First-principles data

| compound | symmetry | case | theory | remark | ΔP$_{min}$, lowest principal value of the transition-state elastic dipole tensor less the orientational average of the ground-state one (P > 0 for expansion) [eV] | intermediate principal value of the saddle-point elastic dipole tensor relative to the orientation-averaged ground state (positive = expansive) [eV] | ΔP$_{max}$, largest principal elastic dipole of the transition state after subtracting the orientation-averaged ground-state dipole (positive for dilatation of the crystal) [eV] |
|---|---|---|---|---|---|---|---|
| Au | - | vacancy-mediated Au self-diffusion, path: a nearest-neighbour hop | r²SCAN | the same calculation in PBEsol missed its lab check | 0.8 | 1.6 | 5.5 |
| beta-Si$_3$N$_4$ | - | interstitial Au diffusion, path: the lowest for long-range travel along one line, charge +1 | HSE | not checked against measurements | -1.0 | 0.6 | 0.6 |
| 4H-SiC | - | interstitial Ga diffusion, path: the lowest for long-range travel within one plane, charge +1 | HSE | a rival form or path lies close; not checked against measurements | -1.3 | 1.7 | 7.8 |
| AlN | - | vacancy-assisted diffusion of substitutional Y on Al sites, path: the lowest for long-range travel within one plane, charge -3 | GGA-PBEsol | a rival form or path lies close; not checked against measurements | -14.5 | 0.7 | 11.2 |
| fcc Ir | Fm-3m | B migration by the interstitial mechanism, path: the lowest for long-range travel | RPBE | the same calculation in PBEsol missed its lab check | -6.2 | 13.3 | 13.3 |
| bixbyite In2O3 | Ia-3 | B migration by the interstitial mechanism, path: the lowest for long-range travel, charge +3 | r²SCAN | a rival form or path lies close; not checked against measurements | -10.7 | 0.0 | 5.0 |
| HfO2 | Pca21 | Ni migration by the interstitial mechanism, path: the lowest for long-range travel along one line, charge 0 | GGA-PBEsol | not checked against measurements | -1.9 | 0.9 | 12.7 |
| GaN | - | interstitial Zn diffusion, path: the lowest for long-range travel within one plane, charge +2 | HSE | a rival form or path lies close; not checked against measurements | 0.0 | 5.0 | 11.0 |
| Si2N2O | Cmc21 | Zn migration by the interstitial mechanism, path: the lowest for long-range travel along one line, charge 0 | HSE | not checked against measurements | -3.4 | 1.0 | 4.7 |
| W | - | vacancy-assisted diffusion of substitutional In on W sites, path: the lowest for long-range travel | RPBE | the same calculation in PBEsol missed its lab check | -3.0 | 1.8 | 6.4 |
| quartz (SiO$_2$) | P3$_2$21, #154 | interstitial Al diffusion, path: the lowest for long-range travel along one line, charge +3 | r²SCAN | a rival form or path lies close; not checked against measurements | -5.0 | -1.0 | 2.3 |
| Ru | - | vacancy-assisted diffusion of substitutional Cu on Ru sites, path: the lowest for long-range travel | r²SCAN | the same calculation in PBEsol missed its lab check | -0.9 | 0.0 | 11.6 |
| Si | - | vacancy-assisted diffusion of substitutional C on Si sites, path: the lowest for long-range travel, charge -1 | HSE | a rival form or path lies close; the same calculation in r2SCAN missed its lab check | -28.6 | -0.6 | 13.2 |
| monoclinic Ga$_2$O$_3$ | - | interstitial Pt diffusion, path: the lowest for long-range travel along one line, charge +2 | HSE | a rival form or path lies close; not checked against measurements | -8.2 | 3.0 | 8.0 |
| α-Ti | P63/mmc | B migration by the interstitial mechanism, path: the lowest for long-range travel within one plane | r²SCAN | the same calculation in PBEsol missed its lab check | -13.2 | 3.0 | 5.5 |
| BN | F-43m | Si migration by the vacancy mechanism, path: the lowest for long-range travel, on B's site, paired with a vacancy of B, charge -2 | HSE | not checked against measurements | -4.8 | -3.9 | 14.3 |
| C-type Y$_2$O$_3$ | - | vacancy-assisted diffusion of substitutional Ge on Y sites, path: the lowest for long-range travel, charge -2 | HSE | a rival form or path lies close; not checked against measurements | -9.6 | -0.6 | 5.5 |
| theta-TaN | - | interstitial H diffusion, path: the lowest for long-range travel along one line | GGA-PBEsol | not checked against measurements | -6.3 | -1.1 | 6.2 |
| C54 TiSi$_2$ | Fddd, #70 | vacancy-assisted diffusion of substitutional Ge on Si sites, path: the lowest for long-range travel along one line | r²SCAN | a rival form or path lies close; not checked against measurements | -3.6 | 3.0 | 5.8 |
| TiN | - | vacancy-assisted diffusion of substitutional Zr on Ti sites, path: the lowest for long-range travel | RPBE | not checked against measurements | -5.2 | -1.9 | 28.7 |
| monoclinic ordered Hf$_{0.5}$Zr$_{0.5}$O$_2$ | Pc, #7 | interstitial Br diffusion, an ordered alloy, path: the lowest for long-range travel along one line, charge +1 | GGA-PBEsol | a rival form or path lies close; not checked against measurements | -14.6 | -6.2 | 15.4 |
| Mo | - | interstitial C diffusion, path: the lowest for long-range travel | RPBE | the same calculation in PBEsol missed its lab check | -6.9 | 6.1 | 6.1 |
| alpha-Al$_2$O$_3$ | R$\bar{3}$c, #167 | interstitial As diffusion, path: the lowest for long-range travel, charge -1 | HSE | not checked against measurements | 0.2 | 5.9 | 23.8 |
| ZnO | - | interstitial He diffusion, path: the lowest for long-range travel along one line, charge 0 | HSE | not checked against measurements | -0.9 | 3.1 | 3.1 |
| anatase (TiO$_2$) | - | interstitial In diffusion, path: the lowest for long-range travel, charge +3 | r²SCAN | not checked against measurements | -19.7 | -5.4 | 1.8 |
| Cu | Fm-3m | O migration by the interstitial mechanism, path: the lowest for long-range travel | RPBE | the same calculation in PBEsol missed its lab check | -3.7 | 4.1 | 4.1 |
| hcp Co | P63/mmc | Co migration by the vacancy mechanism, path: a nearest-neighbour hop in the basal plane | RPBE | this method missed its lab check | -1.6 | 2.0 | 5.6 |
| Rh | - | vacancy-assisted diffusion of substitutional Sn on Rh sites, path: the lowest for long-range travel | r²SCAN | the same calculation in PBEsol missed its lab check | -1.2 | 3.1 | 14.0 |
| hexagonal La$_2$O$_3$ | - | interstitial Co diffusion, path: the lowest for long-range travel within one plane, charge 0 | HSE | a rival form or path lies close; the supercell may bias an open shell's anisotropy; not checked against measurements | -10.6 | -7.7 | 1.6 |
| CuAu-I ordered InGaAs2 | P-4m2 | P migration by the interstitial mechanism, an ordered alloy, path: the lowest for long-range travel within one plane, charge +1 | GGA-PBEsol | a rival form or path lies close; not checked against measurements | -4.4 | -1.0 | 2.4 |
| orthorhombic NiSi | Pnma, #62 | vacancy-assisted diffusion of substitutional W on Ni sites, path: the lowest for long-range travel along one line | RPBE | a rival form or path lies close; not checked against measurements | -15.1 | -3.1 | 14.7 |
| Ge | - | interstitial P diffusion, path: the lowest for long-range travel, charge +1 | r²SCAN | a rival form or path lies close; this method missed its lab check | -9.4 | 0.1 | 5.6 |